Simulation summary

BaN3Tc (No. 63) by HISS+SOC -> N(E) within ~0.2 eV of EF 0.241 states/eV per atom
SiSn (No. 8), under 6 GPa pressure by BEEF-vdW -> N(E) within ~0.2 eV of EF 0.074 states/eV per atom